First-principles data

Compound	Space group	System	Method	Electron affinity (EA) [eV]
LaBiO3	R-3	(10-11)-oriented surface, 10.2 Å film	MS0	2.8
Hf3Zr2S8Te2	Cm	ultrathin sheet, 1 layer	r2SCAN+D3(BJ)	5.0
ScAsS	P4/nmm	(100)-oriented surface, 7.3 Å film	SCAN+rVV10	4.4
Ge2SSe	Pmc2_1	ultrathin sheet, 1 layer	HSE06@PBE	3.1